Simulation summary

[hybrid DFT (HSE06)] YLiGa (P63/mmc), at 4 GPa: density of states N(E) averaged over approximately EF ± 0.2 eV = 0.771 states/eV per atom
[DFT (r2SCAN)] In2AlGaS4 (Cm): D_calc = 3.930 g/cm³, average nearest-neighbor distance = 2.397 angstrom, cell parameter a = 10.99 angstrom, unit-cell parameter b = 6.876 angstrom, c-axis length = 6.108 angstrom, lattice angle β of the conventional cell = 123.6 deg
[PET-MAD-S 1.6 (machine-learned potential)] Ga3In2N4Sb (Imm2): average volume per atom = 16.9 Å3/atom
[DFT (r2SCAN)] Ge3Si3C2 (Pmm2): cell parameter a = 3.522 angstrom, unit-cell parameter b = 3.561 angstrom, c-axis length = 10.10 angstrom, D_calc = 4.274 g/cm³, average nearest-neighbor distance = 2.136 angstrom, minimum first-shell distance around Si = 2.021 angstrom
[AM05] infinite-layer CuSrO2: density of states N(E) averaged over approximately EF ± 0.2 eV = 0.179 states/eV per atom, ⟨vF⟩ = 6.763 10⁵ m/s
[DFT-PBEsol] WTa2CN2 (Cm): isotropic aggregate VS = 4.128 km/s, elastic Debye temperature θD = 619.6 K
[MACE-MPA-0 (machine-learned potential)] SnCdP2 chalcopyrite, +3% shear deformation between [110] and [001]: E(ε) − E(0) = 2.022 meV/atom, shear stress τ = 0.824 GPa
[MEAM (force field)] PdY (Cmcm), [010] axis strained uniaxially by -2.4%: lowest Γ-point phonon frequency excluding acoustic modes (imaginary reported as negative) = 19.02 1/cm
[hybrid DFT (HSE06)] Al3VZr2 (R-3m): enthalpy of formation = -0.53 eV per atom
[HSEsol] GaW2P (P4mm): elastic Debye temperature θD = 452.6 K
[DFT-PBEsol] Ga3Ti4Si5 (Cm): density of states N(E) averaged over approximately EF ± 0.4 eV = 0.442 states/eV per atom, modulus of rigidity (Hill average) = 97.16 GPa, Hill-averaged Young's modulus = 233.7 GPa, Poisson's ratio (Voigt–Reuss–Hill average) = 0.203, aggregate compressional wave velocity VP = 7.117 km/s, isotropic aggregate VS = 4.345 km/s
[DFT-PBEsol] Al4CuAg (R-3m), constrained to the RuCuAl4 lattice: (ρλ)_c = 10.64 10⁻¹⁶ Ω m²
[hybrid DFT (HSE06)] hexagonal VB2, +1.5% shear deformation between [0001] and [1-100]: density of states N(E) averaged over approximately EF ± 0.2 eV = 0.302 states/eV per atom, ⟨vF⟩ = 6.214 10⁵ m/s, E(ε) − E(0) = 1.377 meV/atom, shear stress τ = 3.836 GPa
[DFT-PBEsol] BiSnPd4 (F-43m), constrained to the Ag4SnBi lattice (remark: without LO-TO splitting): highest optical phonon frequency at Γ = 206 1/cm
[DFT-PBEsol] Ba5Te3SSe (Cm), +5.4% shear strain between [001] and [010]: lowest Γ-point phonon frequency excluding acoustic modes (imaginary reported as negative) = 43.11 1/cm
[DFT-PBEsol] AuPdAgZr (Pmmm): isotropic aggregate VS = 1.423 km/s, elastic Debye temperature θD = 185.4 K